DFT results

Ir (Fm$\bar{3}$m), Al impurity on the (111) surface, unreconstructed vicinal (332) surface, close-packed B-type steps (triangular microfacet), terrace width 12.5 Å, Al adatom in an fcc hollow site on the terrace, one per 8.1 Å of step length by GGA-PBEsol (remark: not checked against measurements; on a coarse k-mesh) => energy relative to the most stable adatom site on the terrace 0.12 eV
Rh (Fm$\bar{3}$m), W impurity on the (111) surface, unreconstructed vicinal (332) surface, close-packed B-type steps (triangular microfacet), terrace width 12.3 Å, W adatom in an fcc hollow site on the terrace, one per 8.0 Å of step length by GGA-PBEsol (remark: not checked against measurements; on a coarse k-mesh) => energy relative to the most stable adatom site on the terrace 0.16 eV
Cu (Fm$\bar{3}$m), Co impurity on the (111) surface, unreconstructed vicinal (332) surface, close-packed B-type steps (triangular microfacet), terrace width 11.7 Å, Co adatom in an fcc hollow site on the terrace, one per 7.6 Å of step length by GGA-PBEsol (remark: not checked against measurements; on a coarse k-mesh) => energy relative to the most stable adatom site on the terrace 0.01 eV